Computed values

Task: estimate the DD-PBE0 result for interstitial H in amorphous In2O3 (in cells of 150 atoms) (average over sites) (remark: a learned potential made the glass; not checked against measurements; leaves out levels buried in the valence band, so may be too shallow; some of its traps are shallow in r2SCAN, and may ionise in a larger cell).
Answer: filled defect level Ed − E_CBM (Kohn-Sham), charge -1, as a hydroxyl beside two trapped electrons -0.95 eV

Q: What does HSE06 give for interstitial hydrogen in amorphous indium niobium oxide (In:Nb = 5:1) (average over sites) (remark: a learned potential made the glass; not checked against measurements; leaves out levels buried in the valence band, so may be too shallow; some of its traps are shallow in r2SCAN, and may ionise in a larger cell)?
A: The filled defect level Ed − E_CBM (Kohn-Sham), charge -1, as a hydroxyl beside two trapped electrons is -1.29 eV.